Computed values

orthorhombic WMg3N4 (space group Cmcm), metal: Mg, start: crystal by r2SCAN meta-GGA => first-step Mg uptake capacity 171 mAh/g, Qox (first step, Mg extraction) 343 mAh/g